DFT results

crystal	symmetry	case	theory	energy of formation [eV/atom]	expt.
Zr3Al2N	P4_132	-	r²SCAN	-0.97	-
Dy3SnSe2	P-3m1	-	r²SCAN+rVV10	-1.65	-
CeGeSi	I4_1md	-	r²SCAN	-0.64	-
V3C	C222_1	-	r²SCAN	-0.35	-
Mg5Ga7O15(OH)	P1	spin polarisation off	r²SCAN	-2.33	-
Mg3SeS2	P-3m1	-	r²SCAN+rVV10	-1.62	-
Pm3Au5	Cmcm	-	r²SCAN	-0.85	-
CrZr8Ge7O32	I-4	-	HSE	-2.67	-
Hf3Ti7Ga3Sb3	P-62m	-	r²SCAN+rVV10	-0.58	-
InNbO3	I4_1md	-	r²SCAN	-2.30	-
Pd2As	Cmc2_1	-	r²SCAN	-0.37	-
La4Ti5Si4O22	C2/m	-	r²SCAN	-3.39	-
double perovskite Ca3WO6	-	-	HSEsol	-2.93	formation enthalpy -2930.5 kJ/mol (298 K)
Pb8Ti7ReO24	Pm-3m	-	HSE	-2.20	-
Ba6Ga2O	P21/c	-	r²SCAN	-0.82	-
MoCd7Sn8Sb8As8	P1	-	r²SCAN+rVV10	-0.03	-
Fe2Pt3	Fdd2	-	r²SCAN	-0.24	-
ZnNiGe2O6	C2/c	-	HSE	-1.64	-
Ag16PdSn7Se16S8	P1	-	r²SCAN+rVV10	-0.23	-
Sc4Ni3Ir	Pmmm	-	r²SCAN	-0.64	-
Y3Co3Si7	Amm2	-	r²SCAN	-0.69	-
ordered In0.0625Ga0.9375As0.75P0.25	R3m	-	r²SCANh	-0.48	-
Mn3Ni12Sb	Im-3m	-	r²SCAN	-0.17	-
Mo3NiB3	Cmcm	-	r²SCAN	-0.51	-
Sr5Al10Si14O48	P1	-	HSE	-3.08	-
PrAg2Zn3	P6/mmm	-	r²SCAN	-0.29	-
Ta2Be17	R-3m	-	r²SCAN	-0.20	-
Sc2OsRh	Fm-3m	-	GGA-PBEsol	-0.67	-
LuVO3 perovskite	-	-	HSE	-3.24	-
Ba4Nb2WO12	R3m	-	r²SCAN+rVV10	-3.17	-
Ca3Cu12MgSn16O48	Fmm2	-	HSE	-1.50	-
ordered Bi2Te1.5S1.5	R3m	-	vdW-DF3-opt2	-0.32	-